Computed values

With PBE0-D3(BJ)//ωB97X-D3(BJ), we obtain for the gas-phase ion-pair formation e⁻ + Cu(acac)(PH3) → Cu(PH3)⁺ + acac⁻ + e⁻ (acac: acetylacetonato) (remark: not checked against measurements) a thermochemical threshold energy at 0 K of 7.36 eV.

With B2GP-PLYP-D3(BJ)//ωB97X-D3(BJ), we obtain for the gas-phase dissociative ionization e⁻ + GeMe3(vinyl) → GeMe2(vinyl)⁺ + CH3 + 2 e⁻ (remark: not checked against measurements) a thermochemical threshold energy at 0 K of 9.50 eV.